## rock-salt BaSe (space group Fm-3m), +0.8% biaxial strain in the (001) plane
rev-vdW-DF2 results
lowest optical phonon at the zone centre (negative if imaginary): 101.9 cm⁻¹

## tin(IV) oxide (space group P4_2/mnm), on the lattice of WO2
DFT-PBEsol results
lowest optical phonon at the zone centre (negative if imaginary): -91.06 cm⁻¹

## Zn2Cd2SeTe3 (space group C2)
PET-OMAD-S+D3(BJ) (machine-learned potential) results
lowest optical phonon at the zone centre (negative if imaginary): 37.50 cm⁻¹

## MgLi2 (space group Fd-3m)
DFT-PBEsol results
remark: doubtful
lowest optical phonon at the zone centre (negative if imaginary): 67.87 cm⁻¹

## Ga2SeS, nanosheet
DFT-PBE results
lowest optical phonon at the zone centre (negative if imaginary): 61.26 cm⁻¹

## NbMoSi4 (space group Cmmm)
DFT-PBEsol results
lowest optical phonon at the zone centre (negative if imaginary): 182.2 cm⁻¹

## Ga2S2Se (space group Imm2), +2.4% biaxial strain in the (100) plane
PET-MAD-S 1.6 (machine-learned potential) results
lowest optical phonon at the zone centre (negative if imaginary): 53.28 cm⁻¹

## TlIn3Sb4 (space group P3m1)
SevenNet-0 (machine-learned potential) results
lowest optical phonon at the zone centre (negative if imaginary): 21.75 cm⁻¹

## Zr2HfN3 (space group P-3m1)
MACE-MPA-0 (machine-learned potential) results
lowest optical phonon at the zone centre (negative if imaginary): 94.72 cm⁻¹

## titanium(IV) oxide (space group Fd-3m), -1.5% biaxial strain in the (001) plane
DFT-PBE results
lowest optical phonon at the zone centre (negative if imaginary): -50.18 cm⁻¹
mean electronic relative permittivity: 3.222
long-wavelength refractive index (mean over directions): 1.795
birefringence (extraordinary less ordinary index): 0.036
measured: unstrained TiO2 (phase not stated): refractive index 2.72 (powder, at 589 nm, pigment); unstrained TiO2 (rutile, P42/mnm): electronic permittivity 7.37 (weighted mean over directions), size of the birefringence 0.287 (mean value)

## YSc4AlN6 (space group Cm)
PET-OMat-S (machine-learned potential) results
lowest optical phonon at the zone centre (negative if imaginary): -177.6 cm⁻¹

## cubic barium metatitanate, +0.5% uniaxial strain along [110]
PET-MAD-S 1.6 (machine-learned potential) results
lowest optical phonon at the zone centre (negative if imaginary): -223.1 cm⁻¹